Calculated properties

Crystal; Case; Method; Shortest interfacial Ir–Al bond, adsorbate Ir to surface Al [Å]; Shortest adsorbate-surface Ir-Ir bond length [Å]; Shortest interfacial N–Ir bond, adsorbate N to surface Ir [Å]; d_max(C-N) within the adsorbate [Å]; Intramolecular C–C bond length of the adsorbed species [Å]; Internal Ir-N bond length of the adsorbate [Å]
Ir(Me-amd)(CO) adsorbed on Al/Ir-terminated IrAl(110); Me-amd: N,N'-dimethylacetamidinate; rev-vdW-DF2; 2.41; 2.76; 2.13; 1.49; 1.51; 2.13